* AlRu4Ta2Ti, (110)-oriented slab, thickness ~9 Å, Ag replacing the outermost Al atoms: SOGGA mean density of states in a window of roughly ±0.2 eV centred on E_F 0.649 states/eV per atom